Within r2SCAN+rVV10, rhombohedral SnSc$_2$Se$_4$ (R$\bar{3}$m) is found to have an energy of exfoliation of 17.2 meV/Å². TaS2 (R3m) was studied in rev-vdW-DF2, where its energy of exfoliation equals 26.4 meV/Å².